* rutile MoO2 in P42/mnm, (101) surface, 7.8 Å film: DFT-PBEsol D(E) averaged from about 0.2 eV below to about 0.2 eV above E_F 0.451 states/eV per atom
* Sn3Ge5Se5Te3 in Pm, neutral vacancy on the germanium sublattice (site 1 of 5), relative to the pure elements, supercell of 32 atoms: OFR2 (remark: doubtful: it includes the strain energy of another functional's geometry) formation energy 1.32 eV
* Fe3Pt4Ni2 in C2/m, (100) surface, 7.8 Å film: DFT-r2SCAN average nearest-neighbor distance 2.507 Å, slab thickness between the outermost nuclei 6.456 Å, minimum nearest-neighbour distance 2.407 Å
* PtTe in R-3m, beryllium substituting for platinum, 1 in every 14 substituted: optB88-vdW (remark: doubtful: it includes the strain energy of another functional's geometry) substitutional energy 1.13 eV
* RhSb3Se4S4 in C2/m: LAK calculated band-gap energy 0.00 eV
* Zr3Rb6S2F16 in P1, dopants close together: DFT-PBEsol a-axis length 7.581 Å, cell parameter along the b axis 8.726 Å, lattice parameter c 8.354 Å, shortest S–S distance 2.091 Å
* NiNbAs in Pnma: DFT-r2SCAN a-axis length 6.313 Å, cell parameter along the b axis 3.698 Å, lattice parameter c 7.264 Å, ρ 8.874 g cm⁻³, average nearest-neighbor distance 2.456 Å, minimum nearest-neighbour distance 2.343 Å
* AlPd2Ba (010) surface in Pmmn, 10.4 Å thick film: DFT-r2SCAN work function Φ 3.52 eV
* Hf3S4Se2 in P31m: HSEsol calculated band-gap energy 1.53 eV
* Cu3Si (111) surface in Pm-3m, 10.4 Å thick film: DFT-HSE06 (remark: doubtful: it includes the strain energy of another functional's geometry) surface energy 1.05 J m⁻²
* Ni2Co4Ir (11-20) surface in R3m, 6.3 Å thick film: DFT-PBEsol surface energy 2.70 J m⁻²
* wolframite-type MoNiO4, rhenium substituting for molybdenum, 1 in every 4 substituted: PBEsol+DMFT (remark: not the ground state) long-time d-shell moment in the paramagnet (maximum over sites) 1.799 Bohr magnetons, largest instantaneous d-shell magnetic moment 1.865 Bohr magnetons
* AlIn2 (001) surface in C2/c, 6.7 Å thick film: DFT-HSE06 calculated band-gap energy 0.00 eV
* Sn3Sb2Se6 in P-31m, copper substituting for tin (site 2 of 2), 1 in every 9 substituted: MS-B86bl (remark: doubtful: it includes the strain energy of another functional's geometry) substitutional energy 1.04 eV
* Sn2Si7C3 in Cm: PET-OMat-S (machine-learned potential) ΔE_f 0.41 eV atom⁻¹
* GaAlGe2Se2 in P2/m: rVV10 bulk modulus 36 GPa
* AuBa2P in I4/mmm: PET-OMat-S+D3(BJ) (machine-learned potential) volume per atom 30.0 A^3/atom
* NbTa2Cr3C6 in P3m1, phosphorus substituting for carbon (site 5 of 6), 1 in every 24 substituted: DFT-PBEsol D(E) averaged from about 0.4 eV below to about 0.4 eV above E_F 0.564 states/eV per atom, degree of spin polarisation around E_F 27.43 %, M_tot per cell 14.65 Bohr magnetons, largest on-site spin moment 1.476 Bohr magnetons
* AuAsTe in C2/m, (100) surface, 11.5 Å film: r2SCAN+rVV10 work function Φ 4.50 eV
* Ag2BeGeS4 in I-4, selenium substituting for sulfur, 5% Se doping: TPSSh calculated largest gap near E_F 2.352 eV, calculated HOMO-LUMO gap 2.352 eV
* Al2La8Ge in C2/m: HISS calculated band-gap energy 0.00 eV
* In2Nb5 (001) surface in C2/m, 14.7 Å thick film: DFT-HSE06 work function Φ 3.82 eV
* MnFeCo3Ni3 in Pmmm: DFT-r2SCAN D(E) averaged from about 0.4 eV below to about 0.4 eV above E_F 0.689 states/eV per atom, degree of spin polarisation around E_F -55.33 %, largest on-site spin moment 3.525 Bohr magnetons
* Fr2HCl in R-3m, cesium substituting for francium, 1 in every 14 substituted: DSH calculated largest gap near E_F 5.598 eV, calculated HOMO-LUMO gap 5.598 eV